| compound | system | functional | remark | initial-state contribution to the Ga 1s binding energy shift from the average over Ga atoms in the defect-free film [eV] | initial-state Ga 1s core-level shift (CLS) from the same atom's binding energy in the pristine structure [eV] |
|---|---|---|---|---|---|
| melt-quenched amorphous InGaZnO4 (quench rate 270 K/ps) | Ga atom (bonded to 4 O; 3.30 Å from the defect) at an O vacancy holding one H (charge +1; as H on metal; the missing O was bonded to 2 In and 2 Zn; nearest metals Zn at 2.0 Å, Zn at 2.0 Å, In at 2.1 Å, Zn at 3.2 Å and Ga at 3.3 Å) | r2SCAN | not checked against measurements; a learned potential made the glass; includes a lasting rearrangement of the glass; without the cell's charged background, about 0.2 eV higher per unit of positive charge; with the core hole its sign may differ | -0.28 | -0.23 |